Relaxed structures from a DFT study of these cases:
- a layer of atomic H on the TiN(100) surface; 9.8 H atoms/nm²
- subsurface interstitial H under the TiN(100) surface
- inward diffusion of H at the TiN(100) surface
- outward diffusion of H at the TiN(100) surface
- the transition state for diffusion of H into the TiN(100) surface

They can include metastable forms, forms that only their symmetry keeps from distorting, and reference structures, such as a clean host or a free molecule. Many lattices were held, and may come from another functional. Learned potentials proposed many of the starting structures, and made any amorphous part.

A slab (7 H, 48 N and 48 Ti atoms), relaxed in rev-vdW-DF2 with the first 32 atoms held:
103
Lattice="8.4645 0 0 0 8.4645 0 0 0 24.1" pbc="T T F"
N 0 0 5.5
Ti 2.116 0 5.5
N 4.232 0 5.5
Ti 6.348 0 5.5
Ti 0 2.116 5.5
N 2.116 2.116 5.5
Ti 4.232 2.116 5.5
N 6.348 2.116 5.5
N 0 4.232 5.5
Ti 2.116 4.232 5.5
N 4.232 4.232 5.5
Ti 6.348 4.232 5.5
Ti 0 6.348 5.5
N 2.116 6.348 5.5
Ti 4.232 6.348 5.5
N 6.348 6.348 5.5
Ti 0 0 7.616
N 2.116 0 7.616
Ti 4.232 0 7.616
N 6.348 0 7.616
N 0 2.116 7.616
Ti 2.116 2.116 7.616
N 4.232 2.116 7.616
Ti 6.348 2.116 7.616
Ti 0 4.232 7.616
N 2.116 4.232 7.616
Ti 4.232 4.232 7.616
N 6.348 4.232 7.616
N 0 6.348 7.616
Ti 2.116 6.348 7.616
N 4.232 6.348 7.616
Ti 6.348 6.348 7.616
N 0.002 0.001 9.728
Ti 2.112 0.003 9.723
N 4.232 0.001 9.725
Ti 6.354 0.003 9.725
N 2.117 2.114 9.731
Ti 4.234 2.118 9.722
N 6.348 2.116 9.739
Ti 8.463 2.117 9.727
N 0 4.232 9.729
Ti 2.114 4.229 9.727
N 4.231 4.233 9.736
Ti 6.349 4.23 9.717
Ti 0 6.348 9.725
N 2.116 6.349 9.74
Ti 4.232 6.347 9.722
N 6.348 6.349 9.738
N 2.117 0.001 11.809
N 6.35 0.002 11.827
N 0 2.115 11.844
N 4.23 2.117 11.811
N 2.113 4.231 11.833
N 6.348 4.233 11.804
N 0 6.349 11.81
N 4.231 6.349 11.805
Ti 4.239 8.456 11.846
Ti 2.118 2.131 11.856
Ti 6.342 2.114 11.875
Ti 0.005 4.238 11.86
Ti 4.227 4.243 11.867
Ti 2.123 6.337 11.866
Ti 6.341 6.354 11.865
Ti 8.46 8.458 11.858
Ti 2.115 0.03 13.908
Ti 6.373 0.018 13.928
Ti 4.208 2.063 13.913
Ti 2.062 4.184 13.932
Ti 6.382 4.227 13.906
Ti 4.227 6.4 13.897
Ti 8.462 6.357 13.908
N 0.01 0.002 13.965
Ti 0.031 2.111 13.962
N 2.118 2.109 13.966
N 6.346 2.123 13.967
N 4.221 4.237 13.956
N 8.458 4.231 13.959
N 2.118 6.339 13.968
N 6.341 6.353 13.958
N 4.247 8.463 13.953
Ti 6.247 2.196 15.923
Ti 4.276 4.273 15.904
Ti 6.295 6.302 15.926
Ti 2.148 6.387 15.937
N 6.33 0.011 16.109
Ti 2.245 2.017 16.072
N 4.239 2.128 16.086
N 8.427 2.109 16.124
N 6.316 4.244 16.105
N 2.127 4.26 16.145
Ti 8.345 4.359 16.064
N 4.223 6.329 16.073
N 8.456 6.354 16.092
Ti 0.088 8.357 16.056
N 2.124 8.444 16.119
Ti 4.192 8.406 16.124
H 6.723 0.038 17.11
H 0.175 2.22 17.146
H 1.918 3.919 17.134
H 8.16 0.021 17.82
H 2.035 2.328 17.821
H 0.039 4.171 17.834
H 4.424 8.377 17.875

A slab (7 H, 48 N and 48 Ti atoms), relaxed in rev-vdW-DF2 with the first 32 atoms held:
103
Lattice="8.4645 0 0 0 8.4645 0 0 0 24.1" pbc="T T F"
N 0 0 5.5
Ti 2.116 0 5.5
N 4.232 0 5.5
Ti 6.348 0 5.5
Ti 0 2.116 5.5
N 2.116 2.116 5.5
Ti 4.232 2.116 5.5
N 6.348 2.116 5.5
N 0 4.232 5.5
Ti 2.116 4.232 5.5
N 4.232 4.232 5.5
Ti 6.348 4.232 5.5
Ti 0 6.348 5.5
N 2.116 6.348 5.5
Ti 4.232 6.348 5.5
N 6.348 6.348 5.5
Ti 0 0 7.616
N 2.116 0 7.616
Ti 4.232 0 7.616
N 6.348 0 7.616
N 0 2.116 7.616
Ti 2.116 2.116 7.616
N 4.232 2.116 7.616
Ti 6.348 2.116 7.616
Ti 0 4.232 7.616
N 2.116 4.232 7.616
Ti 4.232 4.232 7.616
N 6.348 4.232 7.616
N 0 6.348 7.616
Ti 2.116 6.348 7.616
N 4.232 6.348 7.616
Ti 6.348 6.348 7.616
N 0.001 0.001 9.736
Ti 2.114 0 9.719
N 4.231 0.001 9.722
Ti 6.35 0 9.72
Ti 0.001 2.119 9.722
N 2.117 2.114 9.729
Ti 4.231 2.121 9.726
N 6.348 2.115 9.737
N 0 4.232 9.738
Ti 2.117 4.233 9.728
N 4.232 4.232 9.737
Ti 6.348 4.233 9.716
Ti 0.003 6.347 9.72
N 2.117 6.349 9.739
Ti 4.229 6.344 9.724
N 6.348 6.35 9.736
N 2.116 0.002 11.811
N 6.347 0.001 11.806
N -0.001 2.115 11.817
N 4.233 2.116 11.816
N 2.117 4.231 11.838
N 6.349 4.232 11.809
N 4.232 6.349 11.811
N 0 6.35 11.814
Ti 4.246 8.463 11.835
Ti 8.451 -0.001 11.864
Ti 2.113 2.12 11.855
Ti 6.35 2.115 11.859
Ti 0.001 4.233 11.878
Ti 4.234 4.234 11.868
Ti 2.114 6.35 11.874
Ti 6.351 6.351 11.862
Ti 2.153 0.022 13.917
N 4.233 0.001 13.949
Ti 6.31 0.002 13.901
Ti 0.051 2.126 13.93
Ti 4.182 2.077 13.922
Ti 2.111 4.2 13.935
Ti 6.359 4.234 13.912
Ti 0.015 6.337 13.922
Ti 4.217 6.387 13.912
N 8.46 0 13.959
N 2.117 2.111 13.972
N 6.348 2.114 13.96
N 0 4.232 13.966
N 4.237 4.232 13.967
N 2.117 6.347 13.975
N 6.35 6.354 13.958
Ti 6.344 2.095 15.926
Ti 4.328 4.245 15.921
Ti 2.122 6.431 15.941
Ti 6.348 6.376 15.928
Ti 8.367 4.245 15.959
Ti 8.421 8.463 15.952
N 6.359 0.003 16.074
Ti 2.124 1.995 16.087
N 4.242 2.13 16.077
N 8.449 2.118 16.068
N 6.341 4.232 16.11
N 4.236 6.335 16.074
N 0.001 6.354 16.099
N 2.113 8.457 16.1
N 2.125 4.291 16.18
Ti 4.291 8.455 16.155
H 2.137 3.845 17.15
H 2.044 2.381 17.867
H 4.351 8.393 17.923
H 0.321 0.327 18.268
H 0.158 3.789 18.258
H 8.23 4.446 18.28
H 8.173 8.337 18.303

A slab (7 H, 48 N and 48 Ti atoms), relaxed in rev-vdW-DF2 with the first 32 atoms held:
103
Lattice="8.4645 0 0 0 8.4645 0 0 0 24.1" pbc="T T F"
N 0 0 5.5
Ti 2.116 0 5.5
N 4.232 0 5.5
Ti 6.348 0 5.5
Ti 0 2.116 5.5
N 2.116 2.116 5.5
Ti 4.232 2.116 5.5
N 6.348 2.116 5.5
N 0 4.232 5.5
Ti 2.116 4.232 5.5
N 4.232 4.232 5.5
Ti 6.348 4.232 5.5
Ti 0 6.348 5.5
N 2.116 6.348 5.5
Ti 4.232 6.348 5.5
N 6.348 6.348 5.5
Ti 0 0 7.616
N 2.116 0 7.616
Ti 4.232 0 7.616
N 6.348 0 7.616
N 0 2.116 7.616
Ti 2.116 2.116 7.616
N 4.232 2.116 7.616
Ti 6.348 2.116 7.616
Ti 0 4.232 7.616
N 2.116 4.232 7.616
Ti 4.232 4.232 7.616
N 6.348 4.232 7.616
N 0 6.348 7.616
Ti 2.116 6.348 7.616
N 4.232 6.348 7.616
Ti 6.348 6.348 7.616
N 0 0 9.73
Ti 2.114 0.003 9.72
N 4.232 0 9.738
Ti 6.351 0.003 9.717
Ti 0.005 2.116 9.729
N 2.117 2.116 9.733
Ti 4.229 2.116 9.72
N 6.35 2.116 9.739
N 0 4.233 9.73
Ti 2.114 4.229 9.72
N 4.232 4.233 9.738
Ti 6.351 4.229 9.717
Ti 0.005 6.348 9.729
N 2.115 6.348 9.729
Ti 4.227 6.348 9.722
N 6.349 6.348 9.738
N 2.113 0 11.833
N 6.351 0 11.802
N 0.004 2.116 11.842
N 4.232 2.116 11.807
N 2.113 4.232 11.833
N 6.351 4.232 11.803
N 0.001 6.348 11.816
N 4.232 6.348 11.805
Ti 2.122 2.116 11.871
Ti 6.343 2.116 11.87
Ti 4.245 4.238 11.87
Ti 8.455 4.234 11.856
Ti 2.129 6.348 11.859
Ti 6.336 6.348 11.856
Ti 4.245 8.459 11.87
Ti 8.455 8.463 11.855
Ti 2.069 0.003 13.948
Ti 6.389 0.01 13.898
Ti 4.195 2.116 13.905
Ti 2.069 4.228 13.948
Ti 6.389 4.222 13.898
Ti 0.053 6.348 13.912
Ti 4.164 6.348 13.896
N 6.336 6.348 13.947
N 8.464 0.002 13.967
Ti 0.056 2.116 13.96
N 2.122 2.116 13.961
N 6.352 2.116 13.96
N 4.237 4.236 13.959
N 8.464 4.23 13.967
N 2.108 6.348 13.96
N 4.237 8.46 13.959
Ti 6.281 2.116 15.923
Ti 4.32 4.262 15.924
Ti 6.3 6.348 15.913
Ti 4.32 8.434 15.923
Ti 2.291 2.116 16.043
N 4.27 2.116 16.099
N 8.44 2.116 16.11
N 6.328 4.239 16.097
Ti 8.311 4.342 16.076
Ti 2.195 6.348 16.095
N 4.25 6.348 16.07
N 8.437 6.348 16.088
Ti 8.311 8.354 16.076
N 6.328 8.458 16.097
N 2.147 0.002 16.171
N 2.146 4.23 16.171
H 0.244 2.115 17.126
H 1.844 0.044 17.185
H 1.843 4.189 17.185
H 0.055 0.101 17.831
H 2.092 2.115 17.82
H 0.056 4.131 17.831
H 2.264 6.348 17.862

A slab (7 H, 48 N and 48 Ti atoms), relaxed in rev-vdW-DF2 with the first 32 atoms held:
103
Lattice="8.4645 0 0 0 8.4645 0 0 0 24.1" pbc="T T F"
N 0 0 5.5
Ti 2.116 0 5.5
N 4.232 0 5.5
Ti 6.348 0 5.5
Ti 0 2.116 5.5
N 2.116 2.116 5.5
Ti 4.232 2.116 5.5
N 6.348 2.116 5.5
N 0 4.232 5.5
Ti 2.116 4.232 5.5
N 4.232 4.232 5.5
Ti 6.348 4.232 5.5
Ti 0 6.348 5.5
N 2.116 6.348 5.5
Ti 4.232 6.348 5.5
N 6.348 6.348 5.5
Ti 0 0 7.616
N 2.116 0 7.616
Ti 4.232 0 7.616
N 6.348 0 7.616
N 0 2.116 7.616
Ti 2.116 2.116 7.616
N 4.232 2.116 7.616
Ti 6.348 2.116 7.616
Ti 0 4.232 7.616
N 2.116 4.232 7.616
Ti 4.232 4.232 7.616
N 6.348 4.232 7.616
N 0 6.348 7.616
Ti 2.116 6.348 7.616
N 4.232 6.348 7.616
Ti 6.348 6.348 7.616
N 4.232 0 9.736
Ti 6.352 0 9.716
N 8.463 0.001 9.733
Ti 0.005 2.116 9.72
N 2.117 2.116 9.733
Ti 4.229 2.116 9.716
N 6.35 2.116 9.736
Ti 2.112 4.234 9.72
N 4.232 4.232 9.736
Ti 6.352 4.232 9.716
N 8.463 4.231 9.733
Ti 0.005 6.348 9.725
N 2.117 6.348 9.739
Ti 4.229 6.348 9.712
N 6.349 6.348 9.735
Ti 2.112 8.462 9.72
N 2.113 0.001 11.831
N 6.35 0.001 11.8
N 0.004 2.116 11.833
N 4.232 2.116 11.799
N 2.113 4.231 11.831
N 6.35 4.231 11.8
N 0.003 6.348 11.83
N 4.232 6.348 11.8
Ti 4.238 0 11.862
Ti 8.461 0.004 11.866
Ti 2.123 2.116 11.866
Ti 6.341 2.116 11.86
Ti 4.238 4.232 11.862
Ti 8.461 4.229 11.866
Ti 2.12 6.348 11.878
Ti 6.349 6.348 11.861
Ti 2.072 0.027 13.938
N 4.238 0.001 13.944
Ti 0.042 2.116 13.948
Ti 4.197 2.116 13.892
N 6.345 2.116 13.949
Ti 2.072 4.205 13.938
N 4.238 4.232 13.944
Ti 6.391 4.233 13.893
Ti 0.01 6.348 13.922
Ti 4.219 6.348 13.891
N 6.34 6.348 13.944
Ti 6.391 8.464 13.893
N 0 0 13.96
N 2.117 2.116 13.956
N 0 4.232 13.96
N 2.119 6.348 13.96
Ti 6.267 2.116 15.913
Ti 4.316 4.239 15.908
Ti 2.255 6.348 15.903
Ti 6.26 6.348 15.908
Ti 4.317 8.457 15.908
Ti 8.296 0.002 16.037
Ti 2.301 2.116 16.033
Ti 8.296 4.23 16.037
N 4.269 2.116 16.096
N 6.322 4.235 16.1
N 4.249 6.348 16.109
N 6.322 8.461 16.1
N 8.437 2.116 16.181
N 2.161 4.257 16.192
N 0.01 6.348 16.194
N 2.161 8.439 16.192
H 1.796 0.108 17.176
H 0.299 2.116 17.184
H 1.794 4.125 17.176
H 0.075 6.351 17.234
H 2.079 2.115 17.827
H 0.089 4.277 17.84
H 0.087 8.42 17.841

A slab (7 H, 48 N and 48 Ti atoms), relaxed in rev-vdW-DF2 with the first 32 atoms held:
103
Lattice="8.4645 0 0 0 8.4645 0 0 0 24.1" pbc="T T F"
N 0 0 5.5
Ti 2.116 0 5.5
N 4.232 0 5.5
Ti 6.348 0 5.5
Ti 0 2.116 5.5
N 2.116 2.116 5.5
Ti 4.232 2.116 5.5
N 6.348 2.116 5.5
N 0 4.232 5.5
Ti 2.116 4.232 5.5
N 4.232 4.232 5.5
Ti 6.348 4.232 5.5
Ti 0 6.348 5.5
N 2.116 6.348 5.5
Ti 4.232 6.348 5.5
N 6.348 6.348 5.5
Ti 0 0 7.616
N 2.116 0 7.616
Ti 4.232 0 7.616
N 6.348 0 7.616
N 0 2.116 7.616
Ti 2.116 2.116 7.616
N 4.232 2.116 7.616
Ti 6.348 2.116 7.616
Ti 0 4.232 7.616
N 2.116 4.232 7.616
Ti 4.232 4.232 7.616
N 6.348 4.232 7.616
N 0 6.348 7.616
Ti 2.116 6.348 7.616
N 4.232 6.348 7.616
Ti 6.348 6.348 7.616
N 0 0 9.731
Ti 2.116 0 9.716
N 4.232 -0.001 9.738
Ti 6.348 0.003 9.717
Ti -0.001 2.115 9.724
N 2.117 2.117 9.732
Ti 4.233 2.115 9.719
N 6.349 2.116 9.738
Ti 2.114 4.232 9.72
N 4.231 4.233 9.736
Ti 6.349 4.23 9.715
N 8.463 4.232 9.728
Ti 0.001 6.349 9.724
N 2.117 6.349 9.739
Ti 4.231 6.349 9.717
N 6.348 6.349 9.736
N 2.114 0.002 11.826
N 6.351 0.001 11.822
N 0 2.117 11.84
N 4.232 2.116 11.805
N 2.111 4.231 11.826
N 6.348 4.232 11.799
N 0 6.347 11.807
N 4.231 6.348 11.801
Ti 2.117 2.122 11.866
Ti 6.345 2.112 11.868
Ti 4.232 4.239 11.864
Ti 8.463 4.236 11.852
Ti 2.124 6.344 11.872
Ti 6.34 6.353 11.862
Ti 4.235 8.458 11.874
Ti 8.462 8.461 11.865
N 0.008 0.004 13.944
Ti 2.087 0.034 13.935
Ti 6.392 0.01 13.921
N 2.116 2.118 13.948
Ti 4.202 2.111 13.903
Ti 2.067 4.2 13.926
N 4.226 4.239 13.947
Ti 6.381 4.225 13.894
N 6.337 6.348 13.944
Ti 0.003 6.351 13.903
Ti 4.214 6.358 13.893
Ti 0.039 2.113 13.954
N 6.349 2.119 13.956
N 8.458 4.227 13.953
N 2.114 6.345 13.958
N 4.241 8.462 13.954
Ti 6.26 2.197 15.909
Ti 4.291 4.267 15.911
Ti 2.155 6.339 15.916
Ti 6.296 6.295 15.91
Ti 4.252 8.426 15.913
Ti 2.272 2.134 16.022
Ti 8.438 8.329 16.011
N 4.256 2.12 16.095
N 8.426 2.114 16.124
N 6.318 4.243 16.109
Ti 8.326 4.34 16.051
N 4.226 6.346 16.105
N 8.45 6.338 16.088
N 6.306 0.005 16.236
N 2.146 4.248 16.196
N 2.129 8.432 16.237
H 0.204 2.113 17.142
H 6.766 0.045 17.211
H 1.987 0.309 17.231
H 1.741 4.121 17.176
H 8.277 0.02 17.835
H 2.082 2.039 17.827
H 0.129 4.192 17.834

A slab (7 H, 48 N and 48 Ti atoms), relaxed in rev-vdW-DF2 with the first 32 atoms held:
103
Lattice="8.4645 0 0 0 8.4645 0 0 0 24.1" pbc="T T F"
N 0 0 5.5
Ti 2.116 0 5.5
N 4.232 0 5.5
Ti 6.348 0 5.5
Ti 0 2.116 5.5
N 2.116 2.116 5.5
Ti 4.232 2.116 5.5
N 6.348 2.116 5.5
N 0 4.232 5.5
Ti 2.116 4.232 5.5
N 4.232 4.232 5.5
Ti 6.348 4.232 5.5
Ti 0 6.348 5.5
N 2.116 6.348 5.5
Ti 4.232 6.348 5.5
N 6.348 6.348 5.5
Ti 0 0 7.616
N 2.116 0 7.616
Ti 4.232 0 7.616
N 6.348 0 7.616
N 0 2.116 7.616
Ti 2.116 2.116 7.616
N 4.232 2.116 7.616
Ti 6.348 2.116 7.616
Ti 0 4.232 7.616
N 2.116 4.232 7.616
Ti 4.232 4.232 7.616
N 6.348 4.232 7.616
N 0 6.348 7.616
Ti 2.116 6.348 7.616
N 4.232 6.348 7.616
Ti 6.348 6.348 7.616
Ti 2.115 0.002 9.729
N 4.232 0 9.737
Ti 6.349 0.002 9.719
Ti 0.001 2.115 9.729
N 2.116 2.116 9.739
Ti 4.232 2.114 9.715
N 6.349 2.117 9.736
N 0 4.232 9.736
Ti 2.115 4.232 9.714
N 4.233 4.233 9.735
Ti 6.35 4.231 9.717
Ti 0.002 6.35 9.718
N 2.117 6.349 9.736
N 6.348 6.348 9.735
Ti 4.231 6.351 9.718
N 8.463 8.463 9.732
N 2.114 0.001 11.835
N 6.349 0.001 11.807
N 0.002 2.114 11.837
N 4.233 2.117 11.807
N 2.117 4.232 11.809
N 6.349 4.233 11.805
N 0.001 6.349 11.809
N 4.233 6.349 11.803
Ti 2.115 2.115 11.878
Ti 6.351 2.123 11.866
Ti 4.238 4.237 11.856
Ti 8.46 4.235 11.87
Ti 6.343 6.343 11.855
Ti 2.123 6.35 11.866
Ti 0 8.463 11.862
Ti 4.234 8.461 11.867
Ti 2.074 0.012 13.924
Ti 6.38 0.01 13.908
Ti 0.012 2.08 13.93
Ti 4.224 2.108 13.908
Ti 2.098 4.224 13.914
N 4.242 4.241 13.943
Ti 6.377 4.22 13.899
N 6.343 6.343 13.949
Ti 0.01 6.371 13.914
Ti 4.22 6.365 13.891
N 4.231 0 13.958
N 2.12 2.12 13.967
N 6.348 2.119 13.959
N 0.002 4.229 13.956
N 2.119 6.348 13.959
N 8.46 8.46 13.973
Ti 2.232 2.227 15.931
Ti 6.268 2.157 15.92
Ti 4.264 4.264 15.912
Ti 8.442 4.315 15.946
Ti 2.165 6.272 15.92
Ti 6.31 6.317 15.917
Ti 4.31 8.443 15.922
N 4.248 2.125 16.117
N 2.131 4.248 16.117
N 6.348 4.233 16.107
N 8.463 6.339 16.11
N 4.233 6.354 16.108
Ti 8.327 8.326 16.058
N 6.332 8.463 16.113
N 2.162 0.014 16.209
N 0.015 2.157 16.196
H 1.779 0.027 17.188
H 0.026 1.778 17.177
H 0.125 0.133 17.885
H 0.343 4.315 18.322
H 8.047 4.324 18.313
H 2.513 2.41 18.512
H 1.955 1.911 18.636

A slab (7 H, 48 N and 48 Ti atoms), relaxed in rev-vdW-DF2 with the first 32 atoms held:
103
Lattice="8.4645 0 0 0 8.4645 0 0 0 24.1" pbc="T T F"
N 0 0 5.5
Ti 2.116 0 5.5
N 4.232 0 5.5
Ti 6.348 0 5.5
Ti 0 2.116 5.5
N 2.116 2.116 5.5
Ti 4.232 2.116 5.5
N 6.348 2.116 5.5
N 0 4.232 5.5
Ti 2.116 4.232 5.5
N 4.232 4.232 5.5
Ti 6.348 4.232 5.5
Ti 0 6.348 5.5
N 2.116 6.348 5.5
Ti 4.232 6.348 5.5
N 6.348 6.348 5.5
Ti 0 0 7.616
N 2.116 0 7.616
Ti 4.232 0 7.616
N 6.348 0 7.616
N 0 2.116 7.616
Ti 2.116 2.116 7.616
N 4.232 2.116 7.616
Ti 6.348 2.116 7.616
Ti 0 4.232 7.616
N 2.116 4.232 7.616
Ti 4.232 4.232 7.616
N 6.348 4.232 7.616
N 0 6.348 7.616
Ti 2.116 6.348 7.616
N 4.232 6.348 7.616
Ti 6.348 6.348 7.616
N 0 0.001 9.725
Ti 2.116 0.007 9.721
Ti 6.349 0.003 9.717
Ti 0.001 2.121 9.731
N 2.115 2.118 9.727
Ti 4.231 2.12 9.727
N 6.349 2.116 9.741
Ti 2.111 4.227 9.731
N 4.232 4.233 9.741
Ti 6.351 4.23 9.721
N 8.463 4.233 9.732
Ti 0.004 6.345 9.727
N 2.117 6.348 9.737
Ti 4.227 6.344 9.719
N 6.348 6.348 9.738
N 4.235 8.463 9.732
N 2.116 0.003 11.775
Ti 8.445 0.001 11.845
Ti 2.125 2.135 11.845
N 4.229 2.115 11.813
N 2.11 4.231 11.848
N 6.348 4.231 11.813
N 4.229 6.348 11.809
N 8.461 6.35 11.822
Ti 4.258 8.459 11.846
N 6.35 8.464 11.813
N 0.001 2.118 11.851
Ti 6.336 2.114 11.876
Ti 4.238 4.234 11.878
Ti 8.457 4.234 11.87
Ti 2.128 6.341 11.875
Ti 6.333 6.35 11.864
Ti 2.065 0.012 13.801
Ti 6.428 0.006 13.914
Ti 4.192 2.112 13.911
Ti 6.384 4.22 13.915
Ti 4.19 6.348 13.91
Ti 0.024 6.361 13.924
N 4.263 8.452 13.94
N 0.01 0.007 13.984
Ti 0.054 2.112 13.972
N 2.116 2.124 13.986
N 6.347 2.112 13.976
Ti 2.056 4.218 13.956
N 4.224 4.231 13.972
N 8.453 4.234 13.98
N 6.336 6.348 13.959
N 2.11 6.357 14.008
H 2.553 0.327 15.396
Ti 6.256 2.083 15.94
Ti 4.289 4.261 15.93
Ti 6.286 6.366 15.931
Ti 2.136 6.445 16.035
Ti 4.253 8.418 15.956
N 4.237 2.101 16.107
N 8.447 2.09 16.15
N 6.314 4.23 16.109
Ti 8.318 4.353 16.078
N 4.216 6.334 16.102
N 8.427 6.353 16.107
N 6.297 8.453 16.075
Ti 2.238 1.893 16.16
N 2.136 4.287 16.153
Ti 8.362 8.369 16.206
H 1.931 3.96 17.139
N 2.079 8.309 17.06
H 0.149 2.292 17.169
H 8.062 0.096 17.938
H 2.083 2.372 17.871
H 0.028 4.146 17.85
H 2.008 8.291 18.091

A slab (7 H, 48 N and 48 Ti atoms), relaxed in rev-vdW-DF2 with the first 32 atoms held:
103
Lattice="8.4645 0 0 0 8.4645 0 0 0 24.1" pbc="T T F"
N 0 0 5.5
Ti 2.116 0 5.5
N 4.232 0 5.5
Ti 6.348 0 5.5
Ti 0 2.116 5.5
N 2.116 2.116 5.5
Ti 4.232 2.116 5.5
N 6.348 2.116 5.5
N 0 4.232 5.5
Ti 2.116 4.232 5.5
N 4.232 4.232 5.5
Ti 6.348 4.232 5.5
Ti 0 6.348 5.5
N 2.116 6.348 5.5
Ti 4.232 6.348 5.5
N 6.348 6.348 5.5
Ti 0 0 7.616
N 2.116 0 7.616
Ti 4.232 0 7.616
N 6.348 0 7.616
N 0 2.116 7.616
Ti 2.116 2.116 7.616
N 4.232 2.116 7.616
Ti 6.348 2.116 7.616
Ti 0 4.232 7.616
N 2.116 4.232 7.616
Ti 4.232 4.232 7.616
N 6.348 4.232 7.616
N 0 6.348 7.616
Ti 2.116 6.348 7.616
N 4.232 6.348 7.616
Ti 6.348 6.348 7.616
Ti 2.113 0.001 9.721
N 8.462 0.003 9.729
Ti 0.002 2.118 9.729
N 2.114 2.117 9.733
Ti 4.229 2.115 9.721
N 6.349 2.116 9.735
N 0 4.233 9.723
Ti 2.119 4.233 9.723
N 4.234 4.231 9.736
Ti 6.349 4.233 9.718
Ti 0.007 6.35 9.726
N 2.118 6.35 9.739
Ti 4.23 6.347 9.721
N 6.35 6.346 9.735
N 4.231 8.463 9.736
Ti 6.35 8.461 9.722
N 2.112 0.003 11.833
N 4.23 2.112 11.806
N 2.119 4.233 11.831
N 6.359 4.225 11.826
Ti 0.009 4.25 11.832
N 4.236 6.345 11.806
N 0.005 6.351 11.81
N 6.349 8.459 11.802
Ti 2.126 2.118 11.871
Ti 6.329 2.102 11.853
N 8.461 2.123 11.855
Ti 4.243 4.235 11.87
Ti 6.345 6.349 11.855
Ti 2.126 6.351 11.875
Ti 4.234 8.455 11.867
Ti 8.461 8.46 11.857
Ti 2.063 0.043 13.944
Ti 0.033 2.13 13.945
Ti 4.18 2.112 13.903
N 6.282 2.054 13.904
Ti 2.089 4.196 13.938
Ti 6.4 4.204 13.936
N 0.059 4.289 13.899
Ti 4.217 6.343 13.898
Ti 0.011 6.359 13.917
Ti 6.39 8.456 13.894
N 8.46 0.014 13.977
N 2.103 2.119 13.974
N 4.248 4.229 13.974
N 6.345 6.33 13.963
N 2.121 6.353 13.967
N 4.229 8.455 13.959
H 7.424 3.176 15.059
Ti 6.317 2.124 15.927
Ti 4.328 4.266 15.95
Ti 2.156 6.345 15.919
Ti 6.307 6.343 15.946
Ti 4.322 8.438 15.92
Ti 2.281 2.12 16.075
N 4.286 2.113 16.083
Ti 8.305 4.291 16.112
N 8.46 6.338 16.067
N 4.226 6.356 16.093
Ti 8.322 8.364 16.093
N 6.333 8.461 16.112
N 2.161 4.253 16.203
N 2.168 8.438 16.189
N 6.281 4.306 16.283
N 0.044 2.063 16.36
H 1.808 0.102 17.182
H 1.785 4.121 17.191
H 0.278 1.963 17.371
H 2.258 2.097 17.873
H 0.164 4.291 17.869
H 0.163 8.354 17.871

A slab (7 H, 48 N and 48 Ti atoms), relaxed in rev-vdW-DF2 with the first 32 atoms held:
103
Lattice="8.4645 0 0 0 8.4645 0 0 0 24.1" pbc="T T F"
N 0 0 5.5
Ti 2.116 0 5.5
N 4.232 0 5.5
Ti 6.348 0 5.5
Ti 0 2.116 5.5
N 2.116 2.116 5.5
Ti 4.232 2.116 5.5
N 6.348 2.116 5.5
N 0 4.232 5.5
Ti 2.116 4.232 5.5
N 4.232 4.232 5.5
Ti 6.348 4.232 5.5
Ti 0 6.348 5.5
N 2.116 6.348 5.5
Ti 4.232 6.348 5.5
N 6.348 6.348 5.5
Ti 0 0 7.616
N 2.116 0 7.616
Ti 4.232 0 7.616
N 6.348 0 7.616
N 0 2.116 7.616
Ti 2.116 2.116 7.616
N 4.232 2.116 7.616
Ti 6.348 2.116 7.616
Ti 0 4.232 7.616
N 2.116 4.232 7.616
Ti 4.232 4.232 7.616
N 6.348 4.232 7.616
N 0 6.348 7.616
Ti 2.116 6.348 7.616
N 4.232 6.348 7.616
Ti 6.348 6.348 7.616
N 4.232 0 9.737
Ti 6.353 0.001 9.717
N 8.464 0.001 9.731
Ti 0.004 2.115 9.725
N 2.117 2.116 9.734
Ti 4.23 2.115 9.716
N 6.35 2.116 9.737
N 0 4.231 9.728
Ti 2.113 4.234 9.72
N 4.232 4.232 9.736
Ti 6.352 4.232 9.716
Ti 0.005 6.348 9.732
N 2.118 6.348 9.743
Ti 4.229 6.349 9.714
N 6.347 6.349 9.733
Ti 2.111 8.462 9.722
N 6.349 0.002 11.803
N 0.004 2.115 11.836
N 4.232 2.116 11.802
N 2.115 4.23 11.833
N 6.352 4.232 11.798
N 0.003 6.347 11.8
N 4.232 6.349 11.803
N 2.111 8.463 11.84
Ti 4.234 0.001 11.869
Ti 8.463 0.007 11.861
Ti 2.124 2.113 11.87
Ti 6.341 2.117 11.861
Ti 0.002 4.223 11.854
Ti 4.237 4.232 11.865
Ti 2.125 6.349 11.885
Ti 6.341 6.351 11.851
Ti 8.453 6.332 13.844
N 4.236 0.001 13.949
Ti 6.39 0.009 13.898
Ti 0.045 2.123 13.945
Ti 4.197 2.115 13.894
Ti 2.077 4.208 13.948
N 4.244 4.231 13.944
Ti 6.394 4.238 13.891
Ti 4.227 6.351 13.894
N 6.342 6.354 13.943
Ti 2.067 0.02 13.957
N 8.457 0.009 13.982
N 2.117 2.113 13.96
N 6.347 2.125 13.952
N 0.002 4.231 13.961
N 2.125 6.339 13.987
H 0.59 6.907 15.56
Ti 4.316 0.007 15.915
Ti 6.266 2.142 15.916
Ti 4.334 4.231 15.909
Ti 6.291 6.365 15.917
Ti 2.3 2.112 16.037
Ti 2.357 6.309 15.96
N 6.305 0.024 16.122
Ti 8.237 0.067 16.13
N 4.269 2.124 16.097
N 6.34 4.252 16.099
Ti 8.313 4.298 16.068
N 4.287 6.349 16.127
N 8.438 2.138 16.156
N 2.175 4.253 16.212
N 8.421 6.353 16.215
N 2.165 8.421 16.228
H 1.79 0.098 17.206
H 0.267 2.21 17.168
H 1.796 4.088 17.191
H 2.096 2.132 17.827
H 0.099 4.151 17.845
H 0.047 0.157 17.893
